1. wurtzite AlN with B on 8.33% of the cation sites and Y on 8.33% of the cation sites, stress-free, one quasi-random Al40B4Y4N48 cell, uniform polarization reversal through the layered hexagonal structure: DFT-PBEsol spontaneous polarization (half the charge switched along c) 130.1 μC/cm²
2. wurtzite AlN with B on 4.17% of the cation sites and Gd on 4.17% of the cation sites, stress-free, one quasi-random Al44B2Gd2N48 cell, uniform polarization reversal through the layered hexagonal structure: DFT (LDA) spontaneous polarization (half the charge switched along c) 135.3 μC/cm²
3. wurtzite AlN with 33.3% Y on the cation sublattice, (0001)-oriented film at +3% epitaxial strain, biaxial, one Al32Y16N48 special quasirandom structure, uniform switching through the hexagonal layered (h-BN-type) phase: DFT-PBEsol spontaneous polarization (half the charge switched along c) 85.9 μC/cm²
4. wurtzite GaN with Gd on 33.3% of the cation sites, (0001) film at -2% biaxial strain, one quasi-random Ga32Gd16N48 cell, uniform polarization reversal through the layered hexagonal structure: r²SCAN+rVV10 spontaneous polarization (half the charge switched along c) 117.7 μC/cm², mean travel of the anions relative to the cations 1.328 Å, effective charge of an anion over its travel -2.91 e